O interstitial close to the Si(001)/SiO₂ interface, 0.4 Å into the Si from interface 1, bonded to 2 Si at charge +2, bonded to 2 Si at charge -2 by HSE06 (remark: one site in one model; one charge is only metastable; includes a wider rearrangement of the stack; its rebonding leaves an atom further out short of a bond; the defect moves or rebonds away from this site; this method missed its lab check; includes rebonding) => vertical transition level relative to the Si valence band maximum, q = -1 → 0 0.33 eV, relaxation energy after the vertical transition from charge -1 to 0 2.97 eV, mass-weighted structural difference between the equilibrium geometries in charge states 0 and -1 13.1 amu^½ Å
the aqueous conversion of [GeCl2(H2O)] (trigonal pyramidal, singlet) to [GeCl2(H2O)2] (seesaw, singlet), balanced by liquid water by r²SCAN-D4/SMD//B3LYP-D4 with no outer waters (remark: not checked against measurements) => standard Gibbs free energy change at 25 °C 13.1 kJ mol⁻¹
HfZrO4 (Pc), Ta on Hf's site, net spin 0 μB at charge -3 and 1 μB at charge -4 by HSE06 (remark: the host also self-traps holes; such values missed their lab check) => full width at half maximum of the emission band at 0 K for hole capture at charge -4 0.40 eV
Ni (No. 225), free-standing 0.52 nm thick (100) film, 3 atomic layers by RPBE on rescaled PBEsol geometries => N(EF) 1.78 states/(eV atom)
amorphous indium zinc oxide with an atomic In:Zn ratio of 1:5, O atom (bonded to 4 Zn; 3.19 Å from the defect) at interstitial H (charge -1; as a hydroxyl; nearest metals Zn at 2.4 Å, Zn at 2.4 Å, Zn at 2.6 Å, Zn at 2.8 Å and In at 2.9 Å) by r2SCAN (remark: such values missed their lab check; a learned potential made the glass; it may ionize in a larger cell; metals trap two of the electrons, and in HSE06 such forms are almost never as stable as charge +1) => electric quadrupole coupling constant C_Q of the O-17 nucleus -1.76 MHz, EFG tensor asymmetry 0.65
SiF₃CH₃(ads) → CH₃(ads) + SiF₃(ads) on mixed-terminated (Si/Ti) Ti₅Si₃(0001) by r²SCAN+rVV10//rev-vdW-DF2 (remark: not checked against measurements; run without spin, with rev-vdW-DF2's change with spin added; the program warned about an electronic state) => reaction energy relative to isolated adsorbed species, without coadsorbate interactions -1.01 eV
wurtzite AlN, Ti_Al–Zr_Al complex, charge -1, spin 1/2, about Cs symmetry, nucleus: Ti with 4 N at 2.01 to 2.09 Å, part of the defect, 2.66 Å from the atom with the most spin by PBEsol on HSE06 geometries (remark: not checked against measurements; the ground state is unsure) => ⁴⁷Ti QCC -32.5 MHz
bare Rh(111), O atom (bonded to C; one of 3 alike) of intact adsorbed Co(CO)3(NO), coverage 1.01 per nm² by PBEsol ΔSCF on r²SCAN+rVV10 geometries (remark: its lab check passed, but had no case like this; at best metastable, as a reacted form is lower) => O 1s core-level binding energy (CLBE, Fermi-level reference, aligned to one measured peak) 531.32 eV
amorphous indium gallium zinc oxide with an atomic ratio of In:Ga:Zn = 1:3:6, O atom (of those within 4 Å) whose 1s level changes most at an O vacancy holding one H (charge -1; with two electrons trapped on metals) by LAK on r²SCAN geometries (remark: such values missed their lab check; a learned potential made the glass; some sites may ionize in a larger cell; some sites aren't minima in HSE06; some sites include a lasting rearrangement of the glass; most sites are probably less stable than at charge +1) => average absolute ¹⁷O quadrupole coupling constant C_Q for the 3 sites where O is bonded to 1 Ga and 3 Zn 1.68 MHz, average absolute quadrupolar coupling constant C_Q of O-17, 3 sites bonded to 1 In, 1 Ga and 2 Zn 2.49 MHz, ¹⁷O NQCC magnitude abs(C_Q), averaged over the 5 sites where it is bonded to 4 Zn 2.57 MHz
wurtzite-structure AlN containing 2.08 at.% lithium and 4.17 at.% titanium relative to total cations, stress-free, one quasi-random Al45Ti2LiN48 cell, uniform polarization reversal through the layered hexagonal structure by HSE06 on r²SCAN+rVV10 geometries => theoretical VBM–CBM gap (at the transition state) 3.2 eV
the gas-phase oxidative addition Pt(CH3)2(CO) + GeH4 → PtH(GeH3)(CH3)2(CO) by ωB97X-D3(BJ) (remark: a species has a lower, rearranged form; the bond is only partly broken in the product) => ΔrS(298 K, 1 bar) -141.7 J/(mol K), ΔZPE_rxn 9.3 kJ mol⁻¹
gaseous InH2Cl, name: chlorodihydridoindium by binary-encounter-Bethe (BEB) theory on G0W0 levels//ωB97X-D3(BJ) (remark: not checked against measurements) => total electron ionization cross section at 100 eV 8.38 Å², total electron ionization cross section at 200 eV 6.70 Å², total electron ionization cross section at 500 eV 4.03 Å², total electron ionization cross section at 1000 eV 2.48 Å²
H–Ge(111) (one Ge–H bond per surface Ge), band of the rock of CH3 bonded to Si (mixed with the antisymmetric Si-C stretch of CH3 bonded to Si; the 2nd highest in wavenumber of 3 such; 2 modes per cell) at the reacting site after the step Ge-H* + SiMe3(NMe2) → Ge-SiMe3* + HNMe2, 1.2 nm² cell by r²SCAN+rVV10 (remark: the product may have lower forms) => intensity-weighted band centre (harmonic) 751 1/cm
one C atom replacing Si in the vicinity of the Al₂O₃/4H-SiC(0001) interface, 4.2 Å into the 4H-SiC from interface 1, the Si face, (0001), of 4H-SiC against Al2O3, at a site bonded to 4 C by r2SCAN (remark: one site in one model; the same calculation in HSE06 missed its lab check) => effective U for charge state 0 4.02 eV
bare wurtzite ZnO(10-10), surface Zn atom (bonded to 3 O, and to O of the adsorbate; level with the adsorbate-free surface's top heavy atom) beside the adsorbed product of the step MeOH → OMe* + H* (MeOH dissociates at a bond to H), coverage 0.75 per nm² by HSE06 ΔSCF on r²SCAN+rVV10 geometries (remark: the product may have lower forms) => Zn 2p3/2 BE shift from the substrate signal 0.64 eV
Si₂H₆(ads) → 2 SiH₃(ads) on CoSi₂(111) (Si-terminated) with a preadsorbed Cl coverage of 9.9 nm⁻², 1.12 nm² cell by harmonic transition-state theory on RPBE//rev-vdW-DF2 (remark: the surface itself rearranges; the layer has a lower arrangement that the search missed; the layer rearranges into a higher form than its reference, and a lower one may exist; may include a further rebuilding of the surface; no saddle, and the path may rise further; the reactant is unbound in this method, so this means little) => log10 of the forward rate constant in s⁻¹ at 200 °C -38.1, log10 of the forward rate constant in s⁻¹ at 300 °C -29.1, log10 of the forward rate constant in s⁻¹ at 400 °C -22.8
IrSi (No. 62), Re_Si by RPBE on r²SCAN geometries (remark: not checked against measurements) => defect formation energy of dissolved Re, chemical potentials fixed by bulk Re and bulk Si 2.91 eV
dissociation of adsorbed MoOCl₃ into adsorbed MoCl₃ and O on O-precovered Mo(110) (10.7 O atoms per nm²), 1.12 nm² cell by optB88-vdW//rev-vdW-DF2 (remark: the same calculation in rev-vdW-DF2 missed its lab check on clean surfaces' barriers; the layer rearranges into a higher form than its reference, and a lower one may exist; an adsorbed state may be short-lived; it may split as it lands; a ligand has nearly left the adsorbed molecule; the layer has a lower arrangement that the search missed; the barrier may be far too high, as the path may not begin at the reactant's lowest pose; only an estimate, as no saddle converged) => energy barrier for the surface reaction from the adsorbed initial state 1.62 eV
Re (No. 194), Cᵢ migration, in the fastest direction, within the (001) plane, under 1 bar each of CH4 and H2, as if the solution stayed dilute and no compound formed by r²SCAN+rVV10 + harmonic transition-state theory on rescaled r²SCAN geometries and vibrations (remark: the same calculation in r2SCAN missed its lab check on diffusivities; beyond the dilute limit, so only a formal value) => log₁₀ of the permeability Φ (atoms m⁻¹ s⁻¹) at 800 °C 11.9
amorphous indium zinc oxide with an atomic In:Zn ratio of 2:1, O atom (bonded to 2 In and 2 Zn; 2.76 Å from the defect) at an O vacancy holding two H (charge 0; as two H on metals; the missing O was bonded to 1 In and 2 Zn; nearest metals Zn at 2.0 Å, In at 2.1 Å, Zn at 2.3 Å, In at 3.4 Å and In at 3.4 Å) by HSE06 on r²SCAN geometries (remark: such values missed their lab check; a learned potential made the glass) => electric quadrupole coupling constant C_Q of the O-17 nucleus 2.64 MHz
the reaction Ta(NH3)Cp(CO)3* → Ta(NH3)Cp(CO)2* + CO* on N-terminated ε-TaN(10-11) by harmonic transition-state theory on RPBE//rev-vdW-DF2 (remark: the barrier may be too low, as DFT didn't follow the whole path) => log10 of the forward rate constant in s⁻¹ at 200 °C 8.1, log10 of the forward rate constant in s⁻¹ at 300 °C 8.9, log10 of the forward rate constant in s⁻¹ at 400 °C 9.4
amorphous indium gallium zinc oxide with an atomic ratio of In:Ga:Zn = 1:4:1, Zn atom (bonded to 4 O; 3.99 Å from the defect) at an O vacancy holding one H (charge +1; as H on metal; the missing O was bonded to 1 In and 2 Ga; nearest metals Ga at 2.0 Å, In at 2.1 Å, Ga at 2.2 Å, Ga at 3.1 Å and In at 3.6 Å) by r2SCAN (remark: not checked against measurements; a learned potential made the glass; without the cell's charged background, about 0.2 eV higher per unit of positive charge; with the core hole its sign may differ) => initial-state chemical shift of the Zn 1s binding energy from its mean in the defect-free film -0.03 eV, Zn 1s binding energy shift in the initial-state approximation, relative to the same atom without the defect 0.11 eV
α-cristobalite SiO₂(101) with a single-silanol density of 4.9 nm⁻², reaction In-O-H* + InMe3 → In-O-InMe2* + CH4 (next cycle's ligand exchange; following O-H* + InMe3 → O-InMe2* + CH4 and then O-InMe2* + H2O → O-InMe(OH)* + CH4 and then O-InMe(OH)* + H2O → O-In(OH)2* + CH4; the grafted In is bonded to one O and one OH of the surface), 1.63 nm² cell by r²SCAN+rVV10 (remark: other bonds change too; the reference surface relaxed to a lower form; the starting fragment isn't quite the equation's) => theoretical final-state band gap Eg of the thin slab (with surface states, without any gas-phase product) 3.98 eV
amorphous indium gallium oxide with an atomic In:Ga ratio of 1:5, O atom (of a hydroxyl; neighbours Ga at 1.89 Å (which has 4 O), Ga at 1.90 Å (4 O); H at 1.018 Å; 1.02 Å from the defect) at interstitial H (charge +1; as a hydroxyl; nearest metals Ga at 2.3 Å, Ga at 2.5 Å, Ga at 2.6 Å, Ga at 3.0 Å and Ga at 3.2 Å) by r²SCAN with half a core hole (remark: such values missed their lab check; a learned potential made the glass) => O K-edge XAS onset shift vs. the same atom in the defect-free structure 2.64 eV, change in oxygen K-edge X-ray absorption centroid energy from that of the same atom without the defect 1.83 eV